First-principles data

Calculations on Fe2RhGe [No. 216] with r2SCAN meta-GGA yield a number of electrons in occupied 3d states per Fe atom of 6.8, an occupied Fe 3d band center relative to the Fermi level of -2.66 eV, a number of electrons in occupied 4d states per Rh atom of 8.4, an occupied Rh 4d band center relative to the Fermi level of -3.37 eV, a number of electrons in occupied 4s states per Ge atom of 1.4 and an occupied Ge 4s band center relative to the Fermi level of -10.19 eV.